Computed values

DFT-r2SCAN gives MgFe5Rh6 (space group Immm) a net magnetization of 1.88 Bohr magnetons per atom.